Computed values

DFT-PBEsol run on W diffusion in bulk hcp Ru (remark: the same calculation in r2SCAN missed its lab check) finished: relative energy of substitutional W, referenced to the most stable W state there = 0.00 eV, E(W_Ru + V_Ru pair) − E(most stable W state there) = 3.04 eV
DFT-r2SCAN run on W diffusion along the coincidence interface of Ru(0001) with Ti-terminated TiN(111), matched at 16:13 surface cells, rotated by 13.9°, TiN strained by 0.3% and 0.3% (remark: this method missed its lab check; an idealized interface) finished: relative energy of substitutional W, referenced to the most stable W state there = 0.00 eV, E(W_Ru + V_Ru pair) − E(most stable W state there) = 1.69 eV